First-principles data

DFT (r2SCAN) predicts that Ba2 Fe3 O8 Y1 in P4/mmm, no. 123 (-2.25% (100) biaxial strain, out-of-plane dimension fixed) has a mean nearest-neighbor separation of 2.066 angstrom, a shortest O–X distance (X in the first shell) of 1.836 angstrom and a maximum first-shell bond length around oxygen of 2.142 angstrom. DFT-PBEsol predicts that Bi1 Cu2 In1 in P4mm, no. 99 (lattice fixed to that of Ni2InBi) has a mean nearest-neighbor separation of 2.550 angstrom and a mean bond length between the Cu site and its 10 nearest neighbours of 2.821 angstrom. r²SCAN+rVV10 gives PoSe2 in R-3m (+3% uniaxial strain along [1-100], other dimensions held) a mean nearest-neighbor separation of 2.895 angstrom, a shortest Se–X distance (X in the first shell) of 2.895 angstrom and a maximum first-shell bond length around selenium of 2.909 angstrom. DFT-PBEsol predicts that Mn3 O1 in P6322, no. 182 (lattice fixed to that of Mn3N) has a mean nearest-neighbor separation of 1.892 angstrom and a mean bond length between the O site and its 6 nearest neighbours of 1.892 angstrom.